Ti2AlC (space group P63/mmc), MAX-phase structure, in shear on (10-10) along [-12-10], other stresses relaxed | RPBE (remark: the same calculation in r2SCAN missed its lab check) | theoretical shear strength at the first true-stress peak: 17.7 GPa
HfO2:Eu (Pca2₁, 18.8% cation-site substitution, 4.69% of O sites vacant for charge balance), unstressed, one Hf26Eu6O61 special quasi-random structure, single-domain, long axis labelled 1, positive 3 along the polarization relative to the fluorite parent phase | DFT-PBEsol (remark: not checked against measurements; the polar phase is strongly distorted; a more distorted form of the stress-free polar phase is lower) | elastic constant C44: 66 GPa | elastic constant C55: 60 GPa | elastic constant C66: 70 GPa
O interstitial near the HfO2–Ge(001) interface, 5.9 Å into the amorphous HfO2 from interface 1, the upper (001) face of Ge against HfO2, bonded to 3 Hf + 1 O at charge 0, bonded to 3 Hf at charge -2 | hybrid DFT (HSE06) (remark: one site in one model; shallow levels aren't counted; includes a wider rearrangement of the stack; the defect moves or rebonds away from this site; its depth differs with its charge) | q for all EF within the Ge band gap: -2 e
zinc blende InAs (space group No. 216), chromium on the indium site (CrIn), defect conc. 1E20/cm3, q = +1, 2 unpaired e⁻, excl. free-carrier scattering | r²SCAN + T-matrix and Boltzmann transport (remark: this method missed its lab check on dopants that give free carriers; leaves out scattering by the defect's spin or reorientation; the host's gap nearly or wholly closes in this functional) | mode-averaged phonon scattering rate at 0.5 THz due solely to defect-induced mass disorder: 0.019 ns⁻¹ | mode-averaged phonon scattering rate at 1 THz due solely to defect-induced mass disorder: 0.43 ns⁻¹ | mode-averaged phonon scattering rate at 1.5 THz due solely to defect-induced mass disorder: 5.5 ns⁻¹ | mode-averaged phonon scattering rate at 2 THz due solely to defect-induced mass disorder: 22 ns⁻¹
bond scission of adsorbed CNH that gives CN* and H* on platinum (111) | harmonic transition-state theory on RPBE//rev-vdW-DF2 | decadic logarithm of the forward rate coefficient in s⁻¹ at 200 °C: -0.4 | decadic logarithm of the forward rate coefficient in s⁻¹ at 300 °C: 1.8 | decadic logarithm of the forward rate coefficient in s⁻¹ at 400 °C: 3.4 | log10(k_rev/s⁻¹) at 300 °C, per site at unit coverages: 7.5
amorphous oxide of In and Zn in the atomic ratio 1:5, O atom (bonded to 3 In and 1 Zn; 3.55 Å from the defect) at an O vacancy (charge 0; the missing O was bonded to 1 In and 3 Zn; nearest metals Zn at 1.7 Å, In at 1.8 Å, Zn at 2.1 Å, Zn at 2.2 Å and Zn at 3.2 Å) | HSE06 on r²SCAN geometries (remark: such values missed their lab check; a learned potential made the glass; includes a lasting rearrangement of the glass) | ¹⁷O QCC (C_Q): 1.96 MHz
amorphous In-Ga-Zn oxide (In:Ga:Zn = 1:3:2), O atom (bonded to 3 Ga; 3.76 Å from the defect) at interstitial H (charge +1; as a hydroxyl; nearest metals Ga at 2.4 Å, Zn at 2.6 Å, Ga at 2.7 Å, Ga at 2.9 Å and Zn at 3.0 Å) | DFT (r2SCAN) (remark: such values missed their lab check; a learned potential made the glass) | ¹⁷O QCC (C_Q): 4.65 MHz | asymmetry parameter η of the electric field gradient tensor: 0.55
Y at an Nb site in a-NbN, averaged over the different sites | PBEsol on r²SCAN geometries (remark: not checked against measurements; a learned potential made the glass) | E_f of the substitutional defect relative to bulk Y and bulk Nb: -0.52 eV
amorphous oxide of Ga and Zn in the atomic ratio 5:1, O atom (bonded to 3 Ga; 2.87 Å from the defect) at an O vacancy holding one H (charge +1; as H on metal; the missing O was bonded to 3 Ga; nearest metals Ga at 1.6 Å, Ga at 2.0 Å, Ga at 3.0 Å, Ga at 3.1 Å and Zn at 3.3 Å) | LAK on r²SCAN geometries (remark: such values missed their lab check; a learned potential made the glass; includes a lasting rearrangement of the glass) | ¹⁷O QCC (C_Q): 5.61 MHz
the reaction CH3C(CH3)O* + O* → CH3C(CH2)O* + OH* on W(110) | rev-vdW-DF2 | d(C–H) at the transition state for the bond being cleaved: 1.50 angstrom | length of the forming H-O bond in the transition state: 1.18 angstrom | absolute value of the transition-state imaginary frequency, frozen slab: 1079 1/cm | transition-state net Bader charge of the adsorbate: -1.95 e | zero-point energy contribution to the forward activation barrier: -0.12 eV
m-ZrO2, osmium on the zirconium site (OsZr), net charge -2 e | DFT (r2SCAN) (remark: such values missed their lab check, which had only other elements) | initial-state Zr 3d core-level binding energy shift relative to the pristine crystal for an atom 2.8 Å from the defect center: -0.61 eV | initial-state Zr 3d core-level binding-energy shift relative to the perfect crystal (single atom 3.3 Å from the defect center, lower value of the 2 inequivalent sites at that distance): -0.49 eV | initial-state chemical shift of the zirconium 3d binding energy, referenced to the perfect lattice, for the atom with the higher value of 2 distinct kinds lying 3.3 Å from the centre of the defect: -0.31 eV | initial-state Zr 3d core-level binding energy shift relative to the pristine crystal for an atom 3.5 Å from the defect center: -0.36 eV | initial-state Zr 3d core-level binding energy shift relative to the pristine crystal for an atom 3.6 Å from the defect center: -0.39 eV | initial-state Zr 3d core-level binding energy shift relative to the pristine crystal for an atom 3.7 Å from the defect center: -0.48 eV
otherwise H-covered Si(110), band of the antisymmetric deformation of GeH3 bonded to Ge (mixed with the antisymmetric deformation of GeH3 bonded to Si; 2 modes per cell) at the reacting site after the step Ge2H6(g) → GeH3* + GeH3* (at two bonded surface atoms (bare Si and bare Ge)), 1.3 nm² cell | r²SCAN+rVV10 (remark: the product may have lower forms) | contribution of the assigned motion to the band: 66 %
amorphous In-Ga-Zn-O (In:Ga:Zn = 1:1:2), In atom (bonded to 5 O; 3.10 Å from the defect) at interstitial H (charge -1; as H on metal; nearest metals Ga at 1.7 Å, Zn at 2.2 Å, In at 2.2 Å, Zn at 2.8 Å and In at 3.1 Å) | HSE06 on r²SCAN geometries (remark: such values missed their lab check, which had only other elements; a learned potential made the glass; usually not the lowest form at this charge; the sign means little, as η is near 1) | C_Q(¹¹⁵In): -208 MHz
α-cristobalite SiO2(101) slab bearing 4.9 single silanols (≡Si-OH) per square nanometer of surface, band of the Hf-N stretch of NH bonded to C and Hf (one mode per cell) at the reacting site after the step O-HfCl3* + MeNH2 → O-HfCl2(NHMe)* + HCl (earlier: HfCl4 binds at O-H and loses Cl as HCl), supercell cross-section 1.6 nm² | DFT-PBEsol (remark: not checked against measurements; another conformer than in r2SCAN+rVV10; the product may have lower forms; less sure, as it couples to atoms that were held) | IR intensity per cell from the dynamic dipole normal to the surface: 3.9 km/mol
amorphous In-Ga-Zn oxide (In:Ga:Zn = 4:1:1), O atom (bonded to 3 In at 2.08 to 2.12 Å), defect-free, quenched sample 7 | r²SCAN with semicore states (remark: such values missed their lab check; a learned potential made the glass) | ¹⁷O QCC (C_Q): 5.61 MHz
ZrN (space group No. 225), unsupported 3.04-nm-thick nanosheet with (111) faces, made, 23-atomic-layer slab with two Zr-terminated surfaces | RPBE on rescaled r²SCAN geometries (remark: not checked against measurements) | formation energy per atom relative to the bulk compound at 0 K (chemical potential of excess atoms taken from zirconium metal): 0.080 eV/atom | E_excess/A_nominal at 0 K (surplus atoms vs. metallic Zr): 1.59 J m⁻²
hydroxylated monoclinic HfO2(-111), with 2.3 terminal OH and 2.3 bridging OH per nm², I atom (bonded to Ti) of intact adsorbed TiI4, coverage 0.76 per nm² | PBEsol ΔSCF on r²SCAN+rVV10 geometries (remark: its lab check passed, but had no case like this; a bond of the surface opens) | EB(I 3d5/2) (adsorbate-free surface E_vac = 0, calibrated to one experimental line): 624.58 eV
Ni2Al3 (space group No. 164), (10-10) cleavage, D5₁₃ (Ni2Al3-type) structure, cleaved between planes 1.16 Å apart, Al-terminated on one side and mixed Ni/Al-terminated on the other | PBEsol on rescaled r²SCAN geometries (remark: not checked against measurements) | relaxed W_sep (1×1 cell, total for the two surfaces): 4.01 J m⁻² | sum of the unrelaxed surface energies of the two cleavage faces (γ1 + γ2): 4.24 J m⁻² | ideal cleavage strength (rigid separation, estimated at the opening where the r2SCAN stress peaks): 25.1 GPa
amorphous oxide of In and Ga in the atomic ratio 1:5, Ga atom (bonded to 5 O; to 4 O without the defect; 2.32 Å from the defect) at interstitial H (charge -1; as a hydroxyl; nearest metals Ga at 2.3 Å, Ga at 2.5 Å, Ga at 2.6 Å, Ga at 2.7 Å and Ga at 2.9 Å) | HSE06 on r²SCAN geometries (remark: such values missed their lab check; a learned potential made the glass; metals trap two of the electrons, and in HSE06 such forms are almost never as stable as charge +1; includes a lasting rearrangement of the glass) | C_Q (e²qQ/h) of ⁷¹Ga: 8.5 MHz
reaction Al(C2H5)2(Cp)* → Al(C2H5)(Cp)* + C2H5* on Al/Cu-terminated η2-CuAl(001) (axes b < c < a) | optB88-vdW//rev-vdW-DF2 (remark: this method puts whole depositions too far uphill; an adsorbate's ring lies on the surface, and has nearly left its metal) | reaction energy for separately adsorbed reactants and products: -0.27 eV
zinc-blende GaAs (space group F-43m), Si on Ga's site next to a vacancy of As, charge +1, spin 1/2, about Cs symmetry, nucleus: As with 4 Ga at 2.45 to 2.46 Å, 6.18 Å from the atom with the most spin, mean of 2 alike | DD-PBE0 on HSE06 geometries (remark: this charge is never the stable one) | quadrupole coupling constant e²qQ/h of ⁷⁵As: 9.92 MHz | Voronoi atomic spin population ρ: 0.017 electrons
isolated Si adatom on the bare MgO(100) surface | transition-state theory on r²SCAN+rVV10 (remark: this method missed its lab check on barriers; assumes that the spin changes freely along the path) | hopping rate per path in the easiest direction at 25 °C: 4.4e-06 s⁻¹ | hopping rate per path in the easiest direction at 100 °C: 0.016 s⁻¹ | hopping rate per path in the easiest direction at 250 °C: 170 s⁻¹ | hopping rate per path in the easiest direction at 400 °C: 31000 s⁻¹
Sc (space group No. 194), (01-12) cleavage, cleaved between atomic layers spaced 1.29 Å apart | RPBE on rescaled r²SCAN geometries (remark: not checked against measurements) | relaxed W_sep (1×1 cell, total for the two surfaces): 2.28 J m⁻² | sum of the unrelaxed surface energies of the two cleavage faces (γ1 + γ2): 2.40 J m⁻² | ideal cleavage strength (rigid separation, estimated at the opening where the r2SCAN stress peaks): 9.96 GPa
amorphous In-Ga-Zn-O (In:Ga:Zn = 3:1:1), Ga atom (bonded to 5 O; 3.26 Å from the defect) at interstitial H (charge -1; as a hydroxyl; nearest metals Ga at 2.5 Å, In at 2.6 Å, In at 2.6 Å, Ga at 2.6 Å and In at 3.1 Å) | LAK on r²SCAN geometries (remark: such values missed their lab check; a learned potential made the glass; metals trap two of the electrons, and in HSE06 such forms are almost never as stable as charge +1) | C_Q (e²qQ/h) of ⁷¹Ga: -23.8 MHz